First-principles data

When Ca$_{3}$LaAl$_{8}$ in P3m1 is calculated with r2SCAN, the intrinsic resistivity at 300 K is 30.8 μΩ cm.
We ran MACE-MPA-0 (machine-learned potential) on TiW$_{2}$Mo$_{2}$C$_{5}$ in P3m1 and found that its Hill-averaged shear modulus G$_{H}$ is 144.5 GPa, its aggregate Young's modulus Y (VRH) is 384.2 GPa, its elastic stiffness coefficient c$_{11}$ is 607.6 GPa, its elastic stiffness coefficient c$_{12}$ is 243.8 GPa, its elastic stiffness coefficient c$_{13}$ is 248.5 GPa and its elastic stiffness coefficient c$_{33}$ is 682.2 GPa.
When scheelite-type zirconium orthogermanate ((100) plane strained biaxially by -0.8%) is calculated with LDA, the ΔE vs. the undeformed cell is 1.813 meV per atom and the half-trace of the in-plane stress tensor (compression negative) is -3.210 GPa.
When InBSb$_{2}$ in P$\bar{4}$m2 (-1.6% uniaxial deformation along [001]) is calculated with PET-MAD-S 1.6 (machine-learned potential), the average volume per atom is 25.4 A^3/atom.
We ran HSE06 on CoPt$_{2}$Cu in P4/mmm and found that its electronic density of states near the Fermi level (within about 0.2 eV) is 0.343 states/eV per atom, its spin polarization P close to the Fermi level is -26.29 %, its Hill-averaged shear modulus G$_{H}$ is 64.81 GPa, its aggregate Young's modulus Y (VRH) is 174.1 GPa, its elastic stiffness coefficient c$_{11}$ is 320.5 GPa and its elastic stiffness coefficient c$_{12}$ is 85.57 GPa.
When Zr$_{7}$TiC$_{2}$N$_{2}$ in Imm2 is calculated with LAK, the electronic density of states near the Fermi level (within about 0.4 eV) is 0.533 states/eV per atom.
We ran r²SCAN+rVV10 on SnSi$_{6}$C in Pm and found that its average volume per atom is 18.5 A^3/atom.
We ran HSE06+D3(BJ) on 2H-WS2 in P63/mmc (+1.5% biaxial strain in the (0001) plane) and found that its calculated band gap E$_{g}$ is 1.31 eV. Experimentally, unstrained WS2 (P63/mmc) has a band gap of 1.4 eV (bulk, indirect).
When triclinic MgGa2SeSTe2 in P1, no. 1 is calculated with PBEsol, the average volume per atom is 27.4 A^3/atom.
We ran MS-B86bl on RbBaSbCl$_{6}$ in P312 and found that its average volume per atom is 41.7 A^3/atom.
When YIn4P5 in I-4m2 is calculated with PET-OMat-S (machine-learned potential), the lowest ω$_{opt}$(Γ) (< 0 if imaginary) is 37.78 cm-1.
When Pb$_{5}$S$_{2}$Se$_{3}$ in I4/mmm is calculated with HSE06, the average volume per atom is 28.3 A^3/atom.
When WRu$_{2}$Cu in Cmcm is calculated with LDA, the calculated band gap E$_{g}$ is 0.00 eV.
We ran LDA on Nb$_{2}$RuZn in P4/mmm and found that its calculated band gap E$_{g}$ is 0.00 eV.
We ran r2SCAN on IrPtGeSi in Pmn21 and found that its electron-phonon coupling strength λ is 0.266 and its mean free path of electrons at 300 K is 12.07 nm.
When Al2Se5 in I4/m (-1% uniaxial strain along [100]) is calculated with GW (G₀W₀@HSE06), the calculated E$_{g}$^dir is 2.962 eV.
We ran r2SCAN on CsNa$_{5}$H$_{4}$F$_{2}$ in Cmmm and found that its m$_{e}$* is 1.80 mₑ.
We ran optB88-vdW on Li$_{6}$S$_{2}$Se in I4/mmm ((001) plane strained biaxially by +0.75%) and found that its ΔE vs. the undeformed cell is 0.401 meV per atom and its half-trace of the in-plane stress tensor (compression negative) is 0.655 GPa.
We ran AM05 on MoNi$_{4}$ in I4/m ((001) plane strained biaxially by -1.5%) and found that its electronic density of states near the Fermi level (within about 0.2 eV) is 1.067 states/eV per atom.
We ran HSE06 on K$_{2}$BeGeTe$_{4}$ in I$\bar{4}$ and found that its calculated E$_{g}$^dir is 2.100 eV.
We ran BEEF-vdW on Ta$_{2}$VCu in P4$_{2}$/mmc and found that its formation energy is 0.18 eV per atom.
When IF3 in Cmc21 is calculated with HSE06+D3(BJ) (remark: without LO-TO splitting), the highest Γ-point phonon frequency is 633 cm-1.
When RbInSe in Cmcm is calculated with HSE06, the formation energy is -0.88 eV per atom.
When TaPt in Pmma (+1% uniaxial deformation along [001]) is calculated with HSE06, the calculated band gap E$_{g}$ is 0.00 eV. Experimentally, unstrained TaPt (phase not stated) has a band gap of 0 eV (a metal, no gap).